## hexagonal gallium(III) nitride, F_N-F_N pair, net charge 0 e
r²SCAN results
remark: such values missed their lab check
initial-state N 1s core-level shift ΔEB with respect to the perfect crystal for the atom at 2.5 Å from the defect centre: 0.09 eV
initial-state N 1s core-level shift ΔEB with respect to the perfect crystal for the atom at 2.7 Å from the defect centre: 0.35 eV
initial-state N 1s core-level shift ΔEB with respect to the perfect crystal for the atom at 3.1 Å from the defect centre: -0.22 eV
initial-state N 1s core-level binding-energy shift relative to the perfect crystal (single atom 3.4 Å from the defect center, lower value of the 2 inequivalent sites at that distance): -0.01 eV
initial-state ΔEB(N 1s) w.r.t. perfect crystal (one atom at r = 3.4 Å from defect center, higher-valued of 2 site types at this r): 0.36 eV
initial-state N 1s core-level shift ΔEB with respect to the perfect crystal for the atom at 4.0 Å from the defect centre: -0.03 eV

## beta-trisilicon tetranitride, Ge_Si-C_Si pair, net charge -2 e
r²SCAN results
remark: such values missed their lab check
initial-state N 1s core-level shift ΔEB with respect to the perfect crystal for the atom at 0.6 Å from the defect centre: -0.47 eV
initial-state Si 2p core-level shift ΔEB with respect to the perfect crystal for the atom at 2.3 Å from the defect centre: -1.19 eV
initial-state N 1s core-level shift ΔEB with respect to the perfect crystal for the atom at 2.3 Å from the defect centre: -0.45 eV
initial-state N 1s core-level shift ΔEB with respect to the perfect crystal for the atom at 2.6 Å from the defect centre: -3.30 eV
initial-state N 1s core-level binding-energy shift relative to the perfect crystal (single atom 2.7 Å from the defect center, lower value of the 2 inequivalent sites at that distance): -1.16 eV
initial-state ΔEB(N 1s) w.r.t. perfect crystal (one atom at r = 2.7 Å from defect center, higher-valued of 2 site types at this r): -1.00 eV